First-principles data

formula & system & theory & remark & result \\
\hline
amorphous phase of Si4O5N2 & reaction Si-O + H2O → Si-OH + H-O of one molecule with one Si-O bond, minimum from a search over such bonds & r2SCAN+rVV10 & this method missed its lab check on reaction energies; a learned potential made the glass & net reaction energy E_rxn (reference: molecule in vacuum and empty glass matrix, negative values favorable) -1.21 eV \\
dried a-SiO2 with strained, exposed Si sites and 1.4 free OH/nm² & reaction Hf(NEtMe)4 → Hf(NEtMe)3* + NEtMe* (with further changes of bonds, opening one of the surface's Si-O bonds; Hf(NEtMe)4 = tetrakis(ethylmethylamido)hafnium), simulation cell cross-section 1.45 nm² & r2SCAN+rVV10 & not checked against measurements; one patch of a glass that a learned potential made; other bonds change too; the slab has a lower form & ΔE, separated reactants → adsorbed products, annealed surface -6.01 eV \\
elementary step cyclo[C(CHCH)CH(O)CHCHCHCH]* + O* -> cyclo[C(CHC)CH(O)CHCHCHCH]* + OH* on the Ru(10-15) surface & - & RPBE//rev-vdW-DF2 & not checked against measurements & Δ_rE for separately adsorbed species -0.49 eV \\
the reaction cyclo[C(O)CH2CHCHCHCHCH2CH]* + O* → cyclo[C(O)CH2CHCHCHCHCHCH]* + OH* on Cu(111) & - & optB88-vdW//rev-vdW-DF2 & not checked against measurements & Δ_rE for separately adsorbed species -0.47 eV \\
surface reaction CHCHCC* → CCHCC* + H* on the Si-terminated PtSi(011) surface (axes b < a < c) & - & rev-vdW-DF2 & not checked against measurements & Δ_rE for separately adsorbed species 0.73 eV \\
decomposition of chemisorbed or physisorbed CH2NCCH to surface-bound CHCNCH and H on Al/Co-terminated CoAl(110) & - & r2SCAN+rVV10//rev-vdW-DF2 & not checked against measurements; the slab's lower magnetic state isn't used & Δ_rE for separately adsorbed species -0.61 eV \\
a-HfO2 (6.7 OH/nm²) & reaction [C4H9S]* + HfCp2Cl2 → Cl* + [C4H9S]Hf(C5H5)2Cl (HfCp2Cl2 = dichlorobis(cyclopentadienyl)hafnium) at a full inhibitor layer of butanethiol (bound by BuSH + OH* → C4H9S* + H2O; 3.3 per nm²), simulation cell cross-section 1.19 nm² & rev-vdW-DF2//r2SCAN+rVV10 & not checked against measurements; one patch of a glass that a learned potential made & energy of the adsorbed products relative to the separated reactants -0.05 eV \\
Pt(111) with 8.4 F per nm² on its terrace & etch step *PtF3 + *F → PtF4(g) (the Pt is an adatom, and takes F from the terrace), 1.07 nm² cell & r2SCAN+rVV10 & not checked against measurements; its electronic state is in doubt & ΔE_rxn before desorption of the products -0.17 eV; energy change to the adsorbed product in its lowest-energy binding mode found -0.37 eV \\
Si(100)-(2×1) slab fully F-capped at the dimers, one F per dimer atom & etch step (*Si)SiF3 → *SiF + SiF2(g) (SiF2 leaving; once the site has reacted with 2 F2), 1.18 nm^2 surface supercell & ωB97M-V//r2SCAN+rVV10 with a CCSD(T) cluster correction & not checked against measurements & ΔE_rxn before desorption of the products 2.17 eV \\
reaction Ti(N(CH3)2)2Cp(NH)* + H* → Ti(N(CH3)2)Cp(NH)* + HN(CH3)2* on N/Ti-terminated TiN(100) & - & r2SCAN+rVV10//rev-vdW-DF2 & this method puts whole depositions too far uphill & Δ_rE for separately adsorbed species -1.10 eV \\
decomposition of chemisorbed or physisorbed N(CH3)2 to surface-bound CH3NCH2 and H on Al/Ni-terminated NiAl(110) & - & rev-vdW-DF2 & not checked against measurements & Δ_rE for separately adsorbed species 0.19 eV \\
AlH3Cl* + WCl4* → WHCl4* + AlH2Cl* on W(110) & - & rev-vdW-DF2 & this method puts whole depositions too far uphill & Δ_rE for separately adsorbed species 0.10 eV \\